First-principles data

When the gas-phase dissociation CrO2Br2⁻ → CrO2Br⁻ + Br is calculated with ωB97M-V//ωB97X-D3(BJ) (remark: not checked against measurements; unsure, as CCSD(T) disagrees; the double hybrid and the other functionals disagree), the dissociation energy at 0 K is 2.64 eV.